Calculated properties

Formula, Space group, System, Method, Remark, Result
diniobium trioxide (Nb2O3), "C2/c, #15", -, DFT-HSE06, doubtful: it includes the strain energy of another functional's geometry, formation energy per atom -2.40 eV per atom
magnesium orthovanadate (Mg3V2O8), "R-3m, #166", "S replacing O (S_O) (3-fold site), 1-in-32 replacement", DFT-PBEsol, -, ΔE_sub 3.53 eV
ZrSn2S2Se4, -, sheet, DFT-HSE06, doubtful, IP 6.61 eV
MnBe5Te6, "Cm, #8", -, DFT-HSE06, -, computed band gap 2.10 eV
Ba2ScPd4Sn3, P-4m2, "neutral Pd-on-Sn antisite (5-fold site), 30-atom cell, from the pure elements", DFT-PBEsol, -, defect formation enthalpy ΔHf 1.47 eV
Fe, P6/mmm, "(11-20) surface, 5.7 Å film", MGGAC, -, net magnetic moment μ 2.76 μB/atom
MgFe2, "Fd-3m, #227", "neutral Fe vacancy defect (Vac_Fe), in the magnesium-rich limit, using a cell of 24 atoms", DFT-HSE06, doubtful: it includes the strain energy of another functional's geometry, defect formation enthalpy ΔHf 1.29 eV
DyY2PdIn5, "Amm2, #38", -, DFT-PBEsol, -, net magnetic moment μ 0.51 μB/atom
FePtNi2, "I-4m2, #119", "(100) face, 5.4 Å slab", PBEsol+DMFT, -, largest paramagnetic-state d-shell local moment at long times 2.899 Bohr magnetons; highest instantaneous on-site magnetic moment of the d electrons 3.013 Bohr magnetons
Sr2Pt3Al4Ge, P-4m2, "In substituting for Ge, 1 in 4", MS-PBEl, -, DOS near EF (about ±0.4 eV) 0.475 states/eV per atom
TiIr2In, P4/mmm, "neutral N interstitial, 32-atom cell", SOGGA11, -, DOS near EF (about ±0.4 eV) 0.425 states/eV per atom
TiRh2Ge, "I4/mmm, #139", -, DFT-PBEsol, -, θD from the mean sound velocity 389.0 K